Computed values

formula  space group  method  result
CsS$_{2}$O$_{4}$  P2$_{1}$/c, no. 14  r2SCAN meta-GGA  single-crystal elastic constant C44 4.1 GPa; single-crystal elastic constant C55 6.4 GPa; single-crystal elastic constant C66 7.3 GPa; single-crystal elastic constant C15 3.2 GPa; single-crystal elastic constant C25 0.4 GPa; single-crystal elastic constant C35 -1.0 GPa
ordered CuAlTe$_{0.5}$S$_{1.5}$  C2, no. 5  r2SCAN meta-GGA  bulk elastic modulus 77 GPa
TlCaFeBr5  C2/c  r2SCAN+U+rVV10  total magnetic moment per atom 0.00 μ_B/atom
K3La2CeS6  C2/m  r2SCAN+rVV10  total magnetic moment per atom 0.08 μ_B/atom
CuAu$_{2}$Ga$_{2}$  Cmc2$_{1}$, no. 36  r2SCAN meta-GGA  Cu 3d partial density of states at the Fermi level per eV per Cu atom 0.096; Au 5d partial density of states at the Fermi level per eV per Au atom 0.078; Ga 4s partial density of states at the Fermi level per eV per Ga atom 0.095; Ga 4p partial density of states at the Fermi level per eV per Ga atom 0.27
Sr$_{2}$IrAl$_{2}$  R-3m, no. 166  r2SCAN meta-GGA  bare intraband plasma frequency ħω_p 3.79 eV; lowest bare plasma energy over all polarisations 2.21 eV; energy of the lowest-lying plasmon 12.02 eV; localized surface plasmon resonance quality factor −ε$_{1}$/ε$_{2}$ at 633 nm 0.67; percentage of solar radiation absorbed by an opaque slab 47 %; luminous transmittance of a 10 nm thick film 54 %
YTeAt  Pmmn, no. 59  r2SCAN+rVV10 shifted to the HSE06 gap  static refractive index n(0) 2.54; optical dielectric constant 6.46; n at 589 nm 2.85; Δn (long-wavelength limit) 0.165; Δn(589 nm) 0.335; photon energy hν at the 1 per micron onset of direct absorption 2.69 eV
SrAgAsO$_{4}$  Cmcm, no. 63  r2SCAN shifted to the HSE06 gap  static refractive index n(0) 1.80; optical dielectric constant 3.24; n at 589 nm 1.83; Δn (long-wavelength limit) 0.051; Δn(589 nm) 0.058; Abbe no. 38